Calculated properties

| Compound | Symmetry | Functional | Energy separation to the next valence band of the same spin [eV] |
|---|---|---|---|
| barium strontium iridium oxide BaSr2IrO6 | P2_1/c, No. 14 | r2SCAN | 0.00 |